DFT results

bare tetragonal W2N(001), of the β-Mo2N type versus amorphous HfO2 with 6.7 OH per nm², initial uptake of MoO2Cl2 with no inhibitor, precursor at 10 Pa / transition-state theory on r²SCAN+rVV10 (no better than guessing on published processes) (remark: this method missed its lab check on sticking probabilities; first steps on ideal surfaces, not a film's selectivity; one patch of a glass that a learned potential made; the slab has a lower form; this approach missed its lab check on selectivity; uptake on W2N(001) may be too high) / log10 of the uptake rate on W2N(001) over that on HfO2 (250 °C): 0.0 / log10 of the uptake rate on W2N(001) over that on HfO2 (400 °C): 0.0 / log10 of the uptake rate on W2N(001) over that on HfO2 (550 °C): 0.0
the gas-phase reaction Al(acac)(CH3)2 → Al(CH3)2 + acac, acac: acetylacetonate / optB88-vdW//PBE0-D3(BJ) (remark: not checked against measurements) / reaction enthalpy at 298 K: 553.2 kJ/mol
Σ13 (0001) twist grain boundary in hcp Ru / DFT-r2SCAN (remark: not checked against measurements) / work of separation: 4.53 J/m²
bare Mo(110), reaction HfCl4 → HfCl3* + Cl* at a full inhibitor layer of ethanol (bound by EtOH → C2H5O* + ½ H2; 5.9 per nm²), less one molecule per cell,, 1.54 nm² cell, gas at 10 Pa / transition-state theory on rev-vdW-DF2//r²SCAN+rVV10 (remark: not checked against measurements; from a constrained structure, not a true saddle; its electronic state is in doubt; the inhibitors move aside, over an unknown barrier; the product can fall back, so it assumes a further step that takes 1 s; the reference layer relaxed to a lower form; the top may be a constrained point on the way into the layer; with estimated vibrations) / log10 of the net rate per site in s⁻¹, ignoring competing reactions (150 °C): -8.8 / log10 of the net rate per site in s⁻¹, ignoring competing reactions (250 °C): -9.7 / log10 of the net rate per site in s⁻¹, ignoring competing reactions (350 °C): -10.3
gas-phase reaction Cu(nacnac)(OH2) → Cu(nacnac) + H2O, nacnac: N,N'-dimethyl-2,4-pentanediiminato / ωB97M(2)//PBE0-D3(BJ) (remark: this method missed its lab check) / bond dissociation enthalpy at 298 K: 27.5 kJ/mol
bare TiN(100), reaction [C6H6N]* + RuCp2 → C5H5* + [C6H6N]Ru(C5H5) (RuCp2 = bis(cyclopentadienyl)ruthenium) at a full inhibitor layer of aniline (bound by aniline → C6H6N* + ½ H2; 4.5 per nm²), less one molecule per cell,, 1.78 nm² cell / rev-vdW-DF2//r²SCAN+rVV10 (remark: not checked against measurements; from a constrained structure, not a true saddle) / transition-state energy (relative to the separated reactants): 3.90 eV / activation barrier (from the adsorbed state): 5.04 eV
Ni2Si (Pnma), Si on Ni's site paired with one Ni vacancy / DFT-r2SCAN (remark: not checked against measurements) / migration volume (along b): 5.5 Å³ / Vineyard attempt frequency (along b): 0.66 THz / magnitude of the saddle's imaginary frequency (along b): 2.8 THz
amorphous Si2N2O functionalized with NH2 at 1.7/nm², OH at 3.4/nm² and NH at 3.4/nm², reaction NH2* + BuSH → SBu* + NH3 (BuSH = butanethiol), 1.18 nm² cell, gas at 10 Pa / transition-state theory on HSE06-D3(BJ)//r²SCAN+rVV10 (remark: r2SCAN+rVV10 missed its lab check on sticking probabilities; its edge-sharing tetrahedra may be unusually reactive; one patch of a glass that a learned potential made; the slab has a lower form) / Arrhenius activation energy of the reaction from the adsorbed state (250 °C): 1.21 eV / log10 of the rate constant of the reaction from the adsorbed state in s⁻¹ (250 °C): -0.2 / log10 of the reverse rate constant in s⁻¹ (250 °C): 3.0 / log10 of the reaction probability per collision (250 °C): -10.5
aqueous cleavage of the Ge-N bond of Ge(OH)3-NHGeH3 (a cluster model of germanium oxynitride) by F⁻, 3 further explicit waters, etchant at 1 mol/L, associative path / LC-ωPBE-D3(BJ)/SMD//B3LYP-D4 (remark: this method missed its lab check; the change with temperature is unreliable) / log10 of the Eyring rate per bond in s⁻¹ (80 °C, 1 mol/L of etchant): 2.8
organosilicate glass (SiCOH) with CH3/Si = 2/3 (Si27C18O45H54 model), reaction Si-CH3 + HCl → Si-Cl + CH4 of one molecule with one Si-CH3 bond, at one 1.85 Å bond picked as typical, with the attacked Si bonded to 3 O and 1 C, and the leaving C to 3 H and 1 Si at angles of 108°, 112° and 113° to the bond, with the molecule beside it, before it reacts / r²SCAN+rVV10 (remark: the glass is a bond-switching model) / distance from the attacked Si to the leaving C: 1.85 Å / distance from the attacked Si to the molecule's Cl: 3.73 Å / distance from the molecule's Cl to the transferred H: 1.31 Å / distance from the leaving C to the transferred H: 2.99 Å
Hf(NH)F4 adsorbed on the Hf/N-terminated HfN(100) surface / RPBE//rev-vdW-DF2 (remark: the same calculation in rev-vdW-DF2 missed its lab check; the program warned about an electronic state) / formation energy (against Hf(s), HF(g), NH3(g) and H2(g)): -10.30 eV
aluminum (Fm-3m), interstitial F (F_i) diffusion, at the highest saddle for diffusion in three dimensions, F next to 2 Al / DFT-r2SCAN / Bader charge of F: -1.06 e / Bader volume of F: 10.7 Å³